LAK on r²SCAN geometries run on amorphous InGaZnO4 (a-InGaZnO4), Zn atom (neighbours O at 1.94, 1.95, 1.95 and 2.22 Å; nearest metal In at 2.92 Å; 4.21 Å from the defect) at an O vacancy (charge +1; the missing O was bonded to 2 Ga and 2 Zn; nearest metals Ga at 1.6 Å, Zn at 1.9 Å, Zn at 2.4 Å, Ga at 2.4 Å and Zn at 3.5 Å) (remark: a learned potential made the glass; this form is never the stable one in HSE06) finished: spin-up minus spin-down s-electron count in the atomic PAW sphere = 0.002 electrons, atomic p spin population (PAW sphere) = 0.003 electrons, nd↑ − nd↓ in the atom's PAW sphere = 0.001 electrons
LAK on r²SCAN geometries run on amorphous GaZnO_x (Ga/Zn = 1/2), Zn atom (neighbours O at 1.94, 1.96 and 1.97 Å; nearest metal Zn at 2.67 Å; 1.73 Å from the defect) at an O vacancy (charge +1; the missing O was bonded to 4 Zn; nearest metals Zn at 1.7 Å, Zn at 1.7 Å, Zn at 2.2 Å, Zn at 3.2 Å and Zn at 3.3 Å) (remark: a learned potential made the glass; the structure isn't a minimum in HSE06; this form is never the stable one in HSE06) finished: spin-up minus spin-down s-electron count in the atomic PAW sphere = 0.056 electrons, atomic p spin population (PAW sphere) = 0.062 electrons, nd↑ − nd↓ in the atom's PAW sphere = 0.009 electrons
DFT-r2SCAN run on amorphous GaZnO_x (Ga/Zn = 5/1), O atom (neighbours Ga at 1.93 Å (which has 4 O), Ga at 1.94 Å (4 O), Ga at 2.13 Å (4 O), Ga at 2.16 Å (4 O); 1.75 Å from the defect) at an O vacancy (charge +1; the missing O was bonded to 2 Ga and 2 Zn; nearest metals Ga at 2.0 Å, Ga at 2.1 Å, Zn at 2.5 Å, Zn at 2.7 Å and Ga at 3.1 Å) (remark: a learned potential made the glass; this form is never the stable one in HSE06) finished: spin-up minus spin-down s-electron count in the atomic PAW sphere = 0.024 electrons, atomic p spin population (PAW sphere) = 0.046 electrons
DFT-r2SCAN run on amorphous InGaO_x (In/Ga = 1/2), Ga atom (neighbours O at 1.84, 1.94, 1.95 and 1.97 Å; nearest metal Ga at 2.68 Å; 1.86 Å from the defect) at an O vacancy (charge +1; the missing O was bonded to 3 Ga; nearest metals Ga at 1.6 Å, Ga at 1.9 Å, Ga at 2.2 Å, In at 3.2 Å and Ga at 3.7 Å) (remark: a learned potential made the glass; this form is never the stable one in HSE06) finished: spin-up minus spin-down s-electron count in the atomic PAW sphere = 0.037 electrons, atomic p spin population (PAW sphere) = 0.048 electrons, nd↑ − nd↓ in the atom's PAW sphere = 0.016 electrons
HSE06 on r²SCAN geometries run on amorphous Ga2O3 (a-Ga2O3), Ga atom (neighbours O at 1.83, 1.85, 1.92 and 1.97 Å; nearest metal Ga at 2.85 Å; 4.82 Å from the defect) at an O vacancy holding one H (charge 0; as H on metal; the missing O was bonded to 3 Ga; nearest metals Ga at 1.9 Å, Ga at 2.0 Å, Ga at 2.4 Å, Ga at 3.4 Å and Ga at 3.6 Å) (remark: a learned potential made the glass; it may ionize in a larger cell; this form is never the stable one in HSE06) finished: spin-up minus spin-down s-electron count in the atomic PAW sphere = 0.018 electrons, atomic p spin population (PAW sphere) = 0.007 electrons, nd↑ − nd↓ in the atom's PAW sphere = 0.001 electrons